crystal, symmetry, system, functional, remark, residual resistivity in the dilute limit (averaged over directions) [μΩ cm per at.%]
vanadium disilicide (VSi2), #180, Cu incorporated on the Si sublattice (Cu_Si), LAK + defect scattering theory, "not checked against measurements; only the initial slope, as a whole at.% may add far less", 43.0
niobium disilicide (NbSi2), #180, N interstitial (N_i), RPBE + defect scattering theory, not checked against measurements, 49.2